Crystal  Symmetry  System  Functional  Remark  Result
C2GaZr3  #194  isolated Ta solute atom  r²SCAN  it replaces Zr  ΔH_soln (at solute saturation) -0.13 eV; ΔV -5.7 Å³ per solute atom
orthorhombic O3SnSr  #62  tin antisite on the strontium site  HSE  further charges may be stable  (+2/0) transition level above the valence band 2.36 eV; (+2/0) transition level below the conduction band 1.18 eV
BaCaCoN2  C2/m  (010) surface, ending in BaCaCoN2 over BaCaCoN2  r²SCAN  -  perpendicular relaxation of the outermost barium atoms away from the slab's central plane 0.12 angstrom; perpendicular relaxation of the outermost calcium atoms away from the slab's central plane -0.04 angstrom; perpendicular relaxation of the outermost cobalt atoms away from the slab's central plane -0.12 angstrom
SSb2Te2  #166  -  r2SCAN+rVV10  -  electron affinity of the monolayer 4.18 eV; layer height h from lowest to highest nucleus 6.83 angstrom; relaxation strain of the exfoliated layer -0.2 %; bulk interlayer spacing 10.02 angstrom; shortest interatomic distance between layers 4.00 angstrom
beta-Ga2O3  C2/m  C on O's site next to Si on Ga's site  r²SCAN  C_O–Si_Ga(+5) may not be converged  (+5/+1) transition level above the valence band 1.14 eV
MgO6Sr2Te  #12  (001) face, terminated by half a layer of Mg over O  r²SCAN  -  perpendicular relaxation of the outermost magnesium atoms away from the slab's central plane -0.50 angstrom
BaFe2IrO6(O2)  P-1  -  r²SCAN  -  volume per atom 12.8 Å³/atom
Hg2MgS3  #36  mercury antisite on the sulfur site  HSE  -  (+2/+1) double donor level above the valence band 1.70 eV; (+2/+1) double donor level below the conduction band 0.05 eV; (+1/0) donor level above the valence band 1.74 eV; donor ionization energy (+1/0) 0.01 eV
LiO5TeV  #19  tellurium antisite on the vanadium site  r2SCAN with HSE06 band edges  -  (+1/-1) transition level above the valence band 2.12 eV; (+1/-1) transition level below the conduction band 1.90 eV
B5NaO9Pb  #14  vacant sodium site  r2SCAN with HSE06 band edges  further charges may be stable  acceptor ionization energy (0/-1) 1.61 eV; (0/-1) acceptor level below the conduction band 4.33 eV
alpha-Al2O3  #167  complex formed by a fluorine-on-oxygen substitution and an oxygen interstitial  PBE0  the host may rearrange around F_O–O_i(+2); the host may rearrange around F_O–O_i(+1)  (+2/+1) double donor level above the valence band 1.25 eV
cubic In2O3  -  complex formed by a vacant indium site and fluorine at an interstitial site  r²SCAN  v_In–F_i(-2) can rearrange into a lower defect; the host may rearrange around v_In–F_i(-2); v_In–F_i can rearrange into a lower defect  metastable (-1/-2) double acceptor level above the valence band 0.91 eV
O3PbTe  #76  (110) face, terminated by half a layer of Pb2Te2 over 2 O  r²SCAN  -  E − E_VBM of occupied surface states 0.33 eV; isotropic surface stress f (tensile positive) -0.2 N/m
alpha-CaO3Si  #15  (010) face, terminated by Ca4Si2O10 over 2 Si, from the bulk band edges  HSE  -  ionization potential (IP) 7.56 eV
ClO4Sr2V  #57  (010) face, terminated by Sr over 2 O  r²SCAN  -  surface energy per unit area 0.62 J/m^2
La2O3  P-3m1  Mn migration by the interstitial mechanism, hexagonal, charge +2, unpaired electrons: 5  HSE  The lowest form's or the saddle's largest moves, in the smaller cell and then in HSE06, add up to over 0.8 Å, so HSE06's value is less sure  E_m in the (0 0 1) plane 0.53 eV
4H-CSi  #186  complex formed by a scandium-on-silicon substitution and hydrogen at an interstitial site  HSE  -  E_b (p-type limit, E_F = E_v, positive = bound) 1.36 eV; E_b (E_F = E_v + E_g/2, positive = bound) 1.83 eV; E_b (n-type limit, E_F = E_c, positive = bound) 0.15 eV; E_b (neutral pair from neutral constituents, positive = bound) 3.70 eV
(Y0.9Sc0.1)2Si2O7  #12  random solid solution  r²SCAN  -  volume per atom 12.9 Å³/atom
ScMn6Sn6  P6/mmm  dilute Al solute  r²SCAN  it replaces Sn  ΔH_soln (at solute saturation) 0.31 eV; ΔV -7.5 Å³ per solute atom
CuKS  #62  phosphorus-on-sulfur substitution, at the chemical potential limit most favorable to the defect  r2SCAN+rVV10 with HSE06 band edges  -  energy of formation for net charge 0 with the electron chemical potential at the VBM 1.74 eV; energy of formation for net charge -1 with the electron chemical potential at the VBM 3.41 eV
HfO4V  #12  (010) face, terminated by HfO4V over HfO4V  r2SCAN+U  -  surface energy per unit area 1.05 J/m^2
O7TaY3  #63  vacant oxygen site, 16h position, fractional coordinates 0.2, 0.38, 0.53  r2SCAN with HSE06 band edges  The perfect crystal gains by a distortion that a defect or a carrier set off in another calculation, so it is probably unstable at 0 K, and these numbers are for the undistorted form  zero-phonon line (ZPL) for hole capture at q = 0 3.81 eV; relaxation energy for hole capture in charge state 0 1.16 eV; average phonon energy for hole capture in charge state 0 53 meV; lower bound on the electron–phonon coupling strength (Huang–Rhys S) for hole capture at defect charge 0 21.7; classical activation barrier to radiationless hole capture at a centre of charge 0 1.52 eV; luminescence band maximum for radiative capture of a hole by the defect with charge 0 2.66 eV
chalcopyrite AgInSe2  -  vacant selenium site  DD-RSH-CAM  -  (+2/0) transition level above the valence band 0.51 eV; (+2/0) transition level below the conduction band 0.79 eV
Cl8H2RbRe  #2  -  r2SCAN+rVV10  -  E_exf per unit area 10.8 meV Å⁻²; exfoliation energy 47 meV/atom; monolayer ionization energy 6.71 eV
chalcopyrite AlCuS2  #122  gadolinium-on-copper substitution, at the chemical potential limit most favorable to the defect  r2SCAN with HSE06 band edges  further charges may be stable  energy of formation for net charge -4 with the electron chemical potential at the VBM 16.93 eV
MgSiP2  Pna21  P vacancy, site 4a at 0.1 0.15 0.4  DD-RSH-CAM  further charges may be stable  (+3/+2) triple donor level above the valence band 0.55 eV; (+3/+2) triple donor level below the conduction band 2.17 eV; (+2/+1) double donor level above the valence band 0.66 eV; (+2/+1) double donor level below the conduction band 2.07 eV; (+1/0) donor level above the valence band 1.26 eV; donor ionization energy (+1/0) 1.47 eV
BaFeN2  #64  (010) face, terminated by Fe over 2 N  r²SCAN  -  atom-projected moment m of the Fe atoms closest to the surface 1.14 μ_B
L21 AuCuZn2  -  (110) face, terminated by AuCuZn2 over AuCuZn2  r²SCAN  -  WF 4.80 eV
CsNaTe  #129  magnesium-on-sodium substitution  r2SCAN+rVV10 with HSE06 band edges  further charges may be stable  no. of unpaired electrons for defect charge +1 0.00; no. of unpaired electrons for defect charge 0 1
BiCa2O6V  #36  fluorine-on-oxygen substitution, Wyckoff position 8b at (0.15, 0.5, 0.75)  r2SCAN with HSE06 band edges  further charges may be stable  zero-phonon line (ZPL) for hole capture at q = 0 2.97 eV; relaxation energy for hole capture in charge state 0 0.94 eV; average phonon energy for hole capture in charge state 0 77 meV; lower bound on the electron–phonon coupling strength (Huang–Rhys S) for hole capture at defect charge 0 12.2; classical activation barrier to radiationless hole capture at a centre of charge 0 1.09 eV; luminescence band maximum for radiative capture of a hole by the defect with charge 0 2.03 eV
beta-La2O6W  #19  lanthanum interstitial  DD-RSH-CAM  -  (+3/+2) triple donor level above the valence band 3.92 eV; (+3/+2) triple donor level below the conduction band 1.88 eV
GeMoO4  #109  (110) face, terminated by half a layer of O over half a layer of O and GeMo  r²SCAN  -  atom-projected moment m of the Mo atoms closest to the surface 0.40 μ_B